Computed values

[PBEsol + dilute-defect thermodynamics] Al2Y (space group Fd-3m), interstitial Al, in an open site, not as a dumbbell, lowest such form found (remark: not checked against measurements): E_f^eff (300 °C, stoichiometric) = 3.67 eV, Arrhenius formation energy at 300 °C in Al-rich material (0.2 at.% excess Al) = 3.10 eV, Arrhenius formation energy at 300 °C in Y-rich material (0.2 at.% excess Y) = 4.24 eV
[r2SCAN + dilute-defect thermodynamics] Al3Zr4 (space group P6/mmm), Al interstitial, Al-Zr dumbbell on the Zr site, approximately along ⟨120⟩ (remark: not checked against measurements; uses lower magnetic states in which it wasn't relaxed): E_f^eff (300 °C, stoichiometric) = 4.30 eV, Arrhenius formation energy at 300 °C in Al-rich material (0.2 at.% excess Al) = 3.39 eV, Arrhenius formation energy at 300 °C in Zr-rich material (0.2 at.% excess Zr) = 5.21 eV